Simulation summary

Si vacancy near the interface of SiO2 on Si(001) under 1.5% biaxial compression, 2.1 Å into the Si from interface 1, at a site bonded to 4 Si by HSE06 (remark: one site in one model; not converged with the cell's size; this method missed its lab check) => effective correlation energy U (charge +1) 0.50 eV
near-interface V_O in a HfO2/SiO2/Si(001) heterostructure, 0.2 Å into the Si from interface 4, the lower (001) face of Si against SiO2, at a site bonded to 2 Si by TASK (remark: one site in one model; the same calculation in HSE06 missed its lab check) => effective correlation energy U (charge -1) -1.32 eV
interstitial O2 molecule in 1:1:4 amorphous In-Ga-Zn oxide (ratio In:Ga:Zn), mean over sites beside voids by DD-PBE0 (remark: a learned potential made the glass; not checked against measurements, and a related check on crystals missed) => effective correlation energy U 0.51 eV
N on O's site in amorphous In-Ga oxide (In:Ga = 1:2), at an O site originally bonded to Ga at 1.88 Å, Ga at 1.94 Å, Ga at 2.03 Å, Ga at 2.07 Å by HSE06 (relaxed in HSE06) (remark: a learned potential made the glass; not checked against measurements, and a related check on crystals missed; one site in one model) => effective correlation energy U -0.49 eV
interstitial H near the interface of SiO2 on the polar faces of 4H-SiC, 1.5 Å into the amorphous SiO2 from interface 2, the C face, (000-1), of 4H-SiC against SiO2, bonded to 2 O at charge +1, bonded to 1 O at charge -1 by r2SCAN (remark: one site in one model; includes a wider rearrangement of the stack; the H stays a proton, with its electrons on the stack's own atoms; not converged with the cell's size; its depth differs with its charge; the same calculation in HSE06 missed its lab check) => effective correlation energy U (charge 0) -0.64 eV
an interstitial O2 molecule in amorphous In-Ga-Zn oxide (In:Ga:Zn = 1:1:2), at a site beside a void where it rests at charge 0 as a triplet O2 molecule, with O bonded to no metal, and O bonded to no metal by HISS (remark: a learned potential made the glass; not checked against measurements, and a related check on crystals missed; one site in one model; includes a lasting rearrangement of the glass) => effective correlation energy U -0.60 eV
an interstitial O2 molecule in amorphous In-Ga-Zn oxide (In:Ga:Zn = 2:1:3), at a site beside a void where it rests at charge 0 as a triplet O2 molecule, with O bonded to In at 2.63 Å, and O bonded to no metal by HSE06 (relaxed in HSE06) (remark: a learned potential made the glass; not checked against measurements, and a related check on crystals missed; one site in one model) => effective correlation energy U 0.08 eV
an interstitial O2 molecule in amorphous InGaZnO4 of low density (5.24 g/cm³), at a site beside a void where it rests at charge 0 as a triplet O2 molecule, with O bonded to no metal, and O bonded to no metal by HSE06 (remark: a learned potential made the glass; not checked against measurements, and a related check on crystals missed; one site in one model) => effective correlation energy U -0.95 eV